- Hf2Sn2S3Se5 [Pm]: PBE+D3(BJ) formation energy from the elements -0.89 eV/atom
- tetragonal CsKClI [No. 123]: r2SCAN ΔE_mix vs. P4/mmm K2ClI and P4/mmm Cs2ClI 49.58 meV per atom